titanium dioxide (Fd-3m); rev-vdW-DF2; electron effective mass m* 0.95 m₀; vs expt.: TiO2 (anatase, I41/amd): electron mass = 1 m_e (smallest effective mass, slightly oxygen-deficient)
GeBi2Te4, atomically thin sheet, +1% in-plane biaxial strain; DFT (PBE) (remark: doubtful: the gap is so narrow that the bands may be inverted); electron effective mass m* 0.09 m₀
LuAP (Imma), +3% shear deformation between [100] and [010]; r2SCAN meta-GGA; electron effective mass m* 0.72 m₀
Sn3PtS7Se (R3m), +0.5% uniaxial strain along [0001]; PW91; electron effective mass m* 0.53 m₀
AlGaScN3 (P3m1); DFT (PBEsol); electron effective mass m* 0.46 m₀
ordered Mg0.5Zn0.5O (P-3m1), uniaxially strained by +2.4% along [11-20], zero transverse strain; DFT-LDA; electron effective mass m* 0.28 m₀
SnSi4C5 (R3m); mBJ; electron effective mass m* 0.40 m₀
3R-molybdenum disulfide (R3m); non-SCC DFTB+LJ (tight binding); electron effective mass m* 0.90 m₀; vs expt.: MoS2 (P63/mmc): electron mass = 0.85 m_e (approximate, electron-doped surface layer, density of order 1e13 cm-2, ARPES)
ordered Sn0.125Si0.875C (Pm), +3% shear deformation between [010] and [100]; DFT (PBEsol); electron effective mass m* 0.35 m₀
ZrHfScLiO6 (I-4); DFT (PBE) (remark: doubtful); electron effective mass m* 3.03 m₀
ordered MgS0.875Se0.125 (P3m1); DFT (PBEsol); electron effective mass m* 0.25 m₀
Al2Ga4PAs5 (Cm); DFT (PBEsol); electron effective mass m* 0.08 m₀
CdPbS2 (P3m1); DFT (PBEsol); electron effective mass m* 0.39 m₀
titanium orthosilicate (Pmn2_1); DFT (PBE); electron effective mass m* 1.19 m₀
AlIn3P3As (P3m1), +1.5% strain applied along the [0001] axis; DFT (PBEsol); electron effective mass m* 0.06 m₀
MoW3S4Se4 (P3m1), -1.2% strain applied along the [1-100] axis; GFN1-xTB (tight binding) (remark: doubtful); electron effective mass m* 0.95 m₀
orthorhombic zinc silicon nitride (Pna2_1), -3% strain applied along the [001] axis; DFT (PBEsol); electron effective mass m* 0.34 m₀
ZrAl2SrO6 (R32); DFT (PBEsol); electron effective mass m* 1.79 m₀
TiSnPb2O6 (Pmm2); r2SCAN meta-GGA; electron effective mass m* 0.65 m₀
tetragonal potassium hexachlorostannate (P4/mnc); DFT (PBE); electron effective mass m* 0.70 m₀
GaAlInB5N8 (Pm), -2.25% biaxial strain in the (001) plane, other dimensions held; GLLB-SC; electron effective mass m* 0.80 m₀
TaLaN2O (Fmmm); r2SCAN meta-GGA; electron effective mass m* 0.38 m₀
MgB2ZrO6 (R-3), -2.25% equibiaxial strain in (0001); GLLB-SC; electron effective mass m* 2.37 m₀
ordered AlP0.5As0.5 (R3m); DFT (PBE); electron effective mass m* 0.32 m₀
Mg2SrN2 (P4mm), -1.5% strain applied along the [100] axis; DFT (PBEsol); electron effective mass m* 0.23 m₀
AlB3As4 (P-6m2); PBE+D3(BJ); electron effective mass m* 0.30 m₀
ordered Sc0.5Al0.5N (P4/mmm), +1.5% shear deformation between [100] and [001]; vdW-DF-C09; electron effective mass m* 0.21 m₀
GeZr3O8 (Pmmm); r2SCAN meta-GGA; electron effective mass m* 1.00 m₀
NbTaLi2O6 (R3), -1.5% equibiaxial strain in (0001); DFT (PBEsol) (remark: doubtful); electron effective mass m* 2.18 m₀
HfZrO4 (P21), -1.2% biaxial strain in the (001) plane; DFT (PBEsol); electron effective mass m* 1.28 m₀
Al3Ga3P4As2 (Pmm2); DFT (PBE) (remark: doubtful); electron effective mass m* 0.16 m₀
Ge2Bi2Te5 (R3m); rev-vdW-DF2 (remark: doubtful: the gap is so narrow that the bands may be inverted); electron effective mass m* 0.19 m₀